{"compound": "alpha-quartz silica", "system": "defect pair of a S substitutional on O and a Si-site vacancy (S_O–V_Si), charge -2, atom: S with 1 O at 1.71 Å and 1 Si at 2.13 Å, part of the defect", "method": "r2SCAN", "ground-state partial charge on sulfur from Bader analysis [e]": -0.15}